Calculated properties

Calculations on a neutral Be atom on Al's site in clean (11-20) surface of AlN (cell area 1.07 nm²) with rev-vdW-DF2//r²SCAN+rVV10 (remark: r2SCAN+rVV10 missed its lab check; includes a rearrangement of the surface) yield an E(top layer) − E(layer 5), negative if segregation is favourable of -1.24 eV, a segregation energy from the fifth atomic layer to the second atomic layer (negative if favourable) of -0.36 eV, a segregation energy from the fifth atomic layer to the third atomic layer, negative if favourable of -0.06 eV and a segregation energy from the fifth atomic layer to the fourth atomic layer (negative if favourable) of -0.12 eV.
Calculations on a neutral Sn atom on C's site in H-covered diamond (110) surface (1.07 nm² supercell) with ωB97M-V//r²SCAN+rVV10 (remark: r2SCAN+rVV10 missed its lab check; includes a rearrangement of the surface) yield a segregation energy E(top atomic layer) − E(atomic layer 5) of -7.50 eV, a segregation energy from the fifth to the second atomic layer (negative if favorable) of -2.92 eV, a segregation energy from the fifth to the third atomic layer (negative if favorable) of -0.66 eV and a segregation energy E(L4) − E(L5) of -0.15 eV.
With HSE06-D3(BJ)//r²SCAN+rVV10, we obtain for a neutral Zn atom on Al's site in clean (11-20) surface of AlN (cell area 1.07 nm²) (remark: r2SCAN+rVV10 missed its lab check; its electronic state is in doubt) an E(top layer) − E(layer 5), negative if segregation is favourable of -1.27 eV, a segregation energy from the fifth atomic layer to the second atomic layer (negative if favourable) of -0.35 eV, a segregation energy from the fifth atomic layer to the third atomic layer, negative if favourable of -0.16 eV and a segregation energy from the fifth atomic layer to the fourth atomic layer (negative if favourable) of -0.14 eV.
Calculations on a neutral Ga atom on In's site in (111)A-oriented InP with a clean 2×2 surface (1.80 nm² supercell) with RPBE//r²SCAN+rVV10 (remark: r2SCAN+rVV10 missed its lab check) yield a segregation energy E(top atomic layer) − E(atomic layer 5) of 0.02 eV and a segregation energy from the fifth to the third atomic layer (negative if favorable) of -0.03 eV.